## pristine Ir(111), surface Ir atom (bonded to 9 Ir, and to 2 C of the adsorbate; 0.3 Å above the adsorbate-free surface's top heavy atom; one of 2 alike) beside the adsorbed product of the step C5H5* → C5H4* + H* (earlier: Cp is adsorbed alone), adsorbed at an areal density of 0.98/nm²
PBEsol ΔSCF on r2SCAN+rVV10 geometries results
remark: its lab check passed, but had no case like this; the product may have lower forms
E_B(Ir 4f7/2) (E_F = 0, calibrated to one experimental line): 60.45 eV
Ir 4f7/2 binding energy shift relative to the substrate peak: -0.36 eV